Calculated properties

mBEEF run on hexagonal CaCuGe [P-6m2, no. 187], in the SrCuGe lattice finished: mean density of states in a window of roughly ±0.2 eV centred on EF = 0.484 states/eV per atom, Fermi-surface average of vF = 6.188 10⁵ m/s
MACE-MPA-0 (machine-learned potential) run on tetragonal LaCuNiP2 [I-4m2, no. 119] finished: cell volume per atom = 16.1 Å³/atom